Simulation summary

- Ga2SSe2 (Cm): DFT-PBEsol cell volume per atom 23 Å³/atom
- Nb3ZrN4 (P-6m2), substitutional B impurity at the N site (next to 6 Nb), on 1 of 16 sublattice sites: BEEF-vdW mean density of states in a window of roughly ±0.4 eV centred on EF 0.344 states/eV per atom
- ScZrN2 (P4/mmm), Mo substituting for Sc, 1 in 8: rMS-RPBEl mean density of states in a window of roughly ±0.4 eV centred on EF 0.263 states/eV per atom
- elpasolite BiNaCs2Cl6, neutral Bi interstitial, 30-atom simulation cell: DFT (LDA) (remark: doubtful) cell spin magnetic moment 0.329 μ_B, largest single-site spin moment (m_max) 0.128 μ_B
- Al2CuAsSe2 (I-4m2), (100) face, film 7.9 angstroms in thickness: vdW-DF2 (remark: doubtful: it includes the strain energy of another functional's geometry) surface energy σ 0.6 J/m2
- La2NTe (P4/nmm), (001) surface, 9.3 Å film: DFT-PBEsol theoretical bandgap energy 0.0 eV
- Ga7P2As2Sb3 (Cm), neutral Ga vacancy (site 6 of 7), 42-atom cell: DFT-PBEsol (remark: doubtful: the moment doesn't fit the electron count, so bands are partly filled on this k-mesh) cell spin magnetic moment 0.519 μ_B, largest single-site spin moment (m_max) 0.064 μ_B
- PbRa2TeO6 (Fm-3m): DFT-PBEsol cell volume per atom 17 Å³/atom